Computed values

[PBEsol on HSE06 geometries] baddeleyite-type HfO2, pair made of Hf-site Ca and Hf-site W, charge +1, spin 1/2, about C1 symmetry, nucleus: Hf with 7 O at 2.04 to 2.20 Å, 2.09 Å from the atom with the most spin (remark: this charge is never the stable one): N↑ − N↓ in the atom's Voronoi cell = -0.014 electrons